DFT results

With GGA-PBEsol, we obtain for a neutral Si vacancy in Ge3Si3N8 (space group P-6) (28-atom cell) (remark: doubtful: the moment doesn't fit the electron count, so bands are partly filled on this k-mesh) a net magnetic moment of the simulation cell (spin only) of 2.889 Bohr magnetons and a maximum site-projected spin moment of 0.640 Bohr magnetons.

With PBE+D3, we obtain for the (100) facet of SrI2 (strontium iodide) (space group Pnma, no. 62) (18.9 Å thick film) an ionization potential of 6.27 eV.